Calculated properties

Calculations on Al6N3AsP2 in P31m with GGA-PBEsol yield an Al2NP–Al2NAs mixing energy (P3m1 endmembers as reference) of 0.823 meV/atom.